DFT results

a shorted capacitor of polar (Pca21) Hf0.5Zr0.5O2 (001) between Mo(110) electrodes (8 cation planes thick, ordered alloy, bcc Mo strained to fit the film, abrupt single-domain model, polarization counted from cubic fluorite, with W in place of the metal of the electrode's first plane at its top interface, polarized toward the top interface) was studied in r2SCAN+rVV10 (remark: not checked against measurements), where its ratio of the out-of-plane polarization in the middle of the film to that of the bulk equals 105 %.
Within r2SCAN+rVV10, a shorted metal-ferroelectric-metal structure of Pca2_1 Hf0.5Zr0.5O2(001) with Ti-terminated TiN(111) as top and bottom electrodes (ordered-alloy film of 8 cation layers, rocksalt TiN strained to the film lattice, monodomain with sharp interfaces, P relative to cubic fluorite, 1/2 H added per outermost cation at the top interface, P directed toward the top electrode) (remark: not checked against measurements) is found to have a ratio of the out-of-plane polarization in the middle of the film to that of the bulk of 107 %.